First-principles data

Q: What does r2SCAN with HSE06 band edges give for a P antisite on the Se site (PSe) in HgGa₄P₄Se [R3m, no. 160] (Δμ at the growth limit of lowest defect ΔHf)?
A: The defect formation energy at mid-gap is 0.38 eV.